Simulation summary

TiNbPdZn (P4mm) by r2SCAN => width of the hyperbolic frequency range 0.00 eV, ⟨ε$_2$^inter⟩ (800–2500 nm) 50